Compound	System	Theory	Remark	Result
C2/m CuAl(10-1) on R-3m RbTmO2(10-14)	-	r2SCAN+rVV10 with HSE06 band edges	this method failed a lab check: a barrier's change between two metals on one substrate; 4f levels left out	E$_c$ − E$_F$ at the interface 1.78 eV; E$_F$ − E$_v$ at the interface 3.33 eV
VRh on β-Ga2O3(001)	-	r2SCAN meta-GGA	-	interfacial energy 0.22 J m-2
WSi2N4 on In2Se3-tet	-	r2SCAN+rVV10 with HSE06 band edges	-	conduction-band edge of WSi$_2$N$_4$ above that of In$_2$Se$_3$-tet 1.015 eV
Rh$_2$Si/ZnTe(001) interface	-	r2SCAN with HSE06 band edges	this method failed a lab check: a barrier's change between two contacts on one III–V crystal; this method failed a lab check: a barrier's change between two nitrides or other such compounds on Si or Ge	E$_c$ − E$_F$ at the interface 1.57 eV; E$_F$ − E$_v$ at the interface 0.38 eV
Fd$\bar{3}$m HfW$_2$(110) on a F$\bar{4}$3m ZnS(110) substrate	-	r2SCAN+rVV10	this method failed a lab check: work of separation	work of separation (WoS) 2.76 J m-2
C2/m As$_2$Te$_3$(100) on a P4$_2$/ncm AuBr(001) substrate	-	r2SCAN+rVV10	-	work of separation (WoS) 0.19 J m-2; shortest distance across the interface 3.52 angstrom; interface dipole potential 0.09 eV
P6$_3$/mmc BN(0001) on a Pmc2$_1$ InGaN$_2$(010) [wurtzite (10-10)] substrate	-	r2SCAN+rVV10	-	work of separation (WoS) 0.55 J m-2; shortest distance across the interface 1.69 angstrom; interface dipole potential 0.00 eV
crystalline Nb$_3$HfN$_4$ on top of a-ZrO$_2$	-	r2SCAN with HSE06 band edges	a learned potential made the glass; doubtful	E$_F$ − E$_v$ at the interface 4.306 eV
Pm$\bar{3}$m TbHg(110) contact on P2$_1$/c ZnAs$_2$(100)	-	r2SCAN+rVV10 with HSE06 band edges	this method failed a lab check: a barrier's change between two metals on one substrate; 4f levels left out	E$_c$ − E$_F$ at the interface 0.22 eV; E$_F$ − E$_v$ at the interface 0.66 eV
F$\bar{4}$3m CuI(110)/Pnma Sr$_3$GeO(100) junction	-	r2SCAN+rVV10 with HSE06 band edges	-	valence-band edge of CuI above that of Sr$_3$GeO -2.09 eV; conduction-band edge of CuI above that of Sr$_3$GeO -0.19 eV
Fm$\bar{3}$m HfC(100) on a Pnma GeSe(100) substrate	-	r2SCAN+rVV10	-	shortest distance across the interface 2.22 angstrom; interface dipole potential -0.22 eV
zinc in iridium at 900 K	-	r2SCAN meta-GGA	-	free energy of solute segregation to grain boundaries -0.262 eV; segregation energy at the most favorable site -0.482 eV; lattice volume expansion per solute atom -0.582 Å^3
4H-SiC–a-Sc$_{0.7}$Y$_{0.3}$O$_{1.5}$ interface	-	dielectric-dependent PBE0	a learned potential made the glass	calculated E$_g$ (insulator) 5.824 eV
Ag(111)/ML ZrS$_2$	-	r2SCAN+rVV10	-	W$_{ad}$ (unrelaxed) 0.850 J m-2; interfacial spacing 2.499 angstrom; contact work function 4.454 eV; vacuum level shift on adding the 2D layer 0.758 eV
Ni(111) on KBr(001) (rock salt structure)	-	r2SCAN+rVV10	this method failed a lab check: a work of adhesion's change between two substrates	interfacial cleavage energy 0.49 J m-2; effective work of adhesion min(W$_{sep}$, 2γ_metal) 0.49 J m-2; wetting angle 143 deg
two-layer Li$_2$WS$_4$ slab	-	r2SCAN+rVV10	-	out-of-plane interlayer stiffness 31.0 GPa/nm; tangential stiffness 7.5 GPa/nm; vertical gap between the layers' outermost atomic centres 2.783 angstrom
Si–a-Sr$_{0.6}$Ta$_{0.4}$O$_{1.6}$ interface	-	r2SCAN meta-GGA	a learned potential made the glass; this method failed its lab check	density ρ of the insulating film 5.596 g/cm^3; high-frequency dielectric constant of the insulator 3.178
ScAg/GaAs(110) interface	-	r2SCAN with HSE06 band edges	this method failed its lab check	E$_c$ − E$_F$ at the interface 0.25 eV; E$_F$ − E$_v$ at the interface 0.97 eV
Cu$_3$Au(111)–Ti-terminated 211 MAX-type Ti$_2$SnC(0001) interface	-	r2SCAN+rVV10	-	interfacial cleavage energy 4.11 J m-2; effective work of adhesion min(W$_{sep}$, 2γ_metal) 3.26 J m-2; wetting angle 0 deg; interfacial separation 2.27 angstrom
CdTe–Cd$_{0.8125}$Mg$_{0.1875}$Se$_{0.125}$Te$_{0.875}$ heterointerface, pseudomorphic on CdTe(001)	-	HSE06 + SOC	-	conduction-band edge of Cd$_{0.8125}$Mg$_{0.1875}$Se$_{0.125}$Te$_{0.875}$ above that of CdTe 0.013 eV; valence-band edge of CdTe above that of Cd$_{0.8125}$Mg$_{0.1875}$Se$_{0.125}$Te$_{0.875}$ 0.139 eV; calculated energy gap of CdTe 1.266 eV; calculated energy gap of Cd$_{0.8125}$Mg$_{0.1875}$Se$_{0.125}$Te$_{0.875}$ 1.419 eV
Sn/AlP(001) interface	-	r2SCAN with HSE06 band edges	this method failed a lab check: a barrier's change between two contacts on one III–V crystal; this method failed a lab check: a barrier's change between two nitrides or other such compounds on Si or Ge	E$_c$ − E$_F$ at the interface 0.56 eV; E$_F$ − E$_v$ at the interface 1.70 eV
PdSi/Si(110) interface	-	r2SCAN with HSE06 band edges	this method failed its lab check	E$_c$ − E$_F$ at the interface 0.64 eV; E$_F$ − E$_v$ at the interface 0.48 eV
monolayer PtTe2 on In(101)	-	r2SCAN+rVV10	-	W$_{ad}$ (unrelaxed) 0.595 J m-2; interfacial spacing 2.97 angstrom; contact work function 3.921 eV; vacuum level shift on adding the 2D layer 0.525 eV
MoSi$_2$(110)/Si(001) interface with In substituted for Si	1.12×10¹⁴ cm⁻²	r2SCAN meta-GGA	an idealized interface; this method failed its lab check	energy of segregation from the silicon interior to the interface -1.16 eV; segregation energy E$_{seg}$ from the MoSi$_2$ interior -1.90 eV; ΔE for impurity transfer (bulk Si → bulk MoSi$_2$) 0.74 eV; ΔΦ$_{Bn}$ (doped − undoped) -0.01 eV
P6$_3$/mmc GaSe(0001) on an I4/mmm Tb$_2$O$_2$Te(101) substrate	-	r2SCAN+rVV10	-	work of separation (WoS) 0.40 J m-2; shortest distance across the interface 3.18 angstrom; interface dipole potential 0.62 eV
P41212 MgAs4(101) on I41/amd TaBO4(110)	-	r2SCAN+rVV10	-	work of separation (WoS) 0.60 J m-2; shortest distance across the interface 1.91 angstrom; interface dipole potential -0.56 eV
Im$\bar{3}$ IrP$_3$(100) on an I4mm BaSrTi$_2$O$_6$(110) [perovskite (100)] substrate	-	r2SCAN+rVV10	-	work of separation (WoS) 1.10 J m-2; shortest distance across the interface 1.64 angstrom; interface dipole potential 4.12 eV
CaSi/Si(001) interface, with Sr segregated at the interface	-	r2SCAN meta-GGA	-	interfacial energy 0.34 J m-2
C2/c Nb$_2$O$_5$(001)/F$\bar{4}$3m AlAs(110) junction	-	r2SCAN+rVV10 with HSE06 band edges	-	valence-band edge of Nb$_2$O$_5$ above that of AlAs -2.75 eV; conduction-band edge of Nb$_2$O$_5$ above that of AlAs -0.62 eV
crystalline NbTaN$_2$ on top of a-Al$_2$O$_3$	-	r2SCAN meta-GGA	a learned potential made the glass; this method failed its lab check	effective gate work function φ$_m$,eff 4.784 eV
Fm$\bar{3}$m Au(111) on a Pnma SrCaSn(001) substrate	-	r2SCAN+rVV10	-	shortest distance across the interface 2.72 angstrom; interface dipole potential 2.58 eV
Fm$\bar{3}$m Rh$_2$P(100) on a Fm$\bar{3}$m ErSb(100) substrate	-	r2SCAN+rVV10	-	work of separation (WoS) 3.04 J m-2; shortest distance across the interface 2.55 angstrom; Φ(Rh$_2$P) − Φ(ErSb) 0.53 eV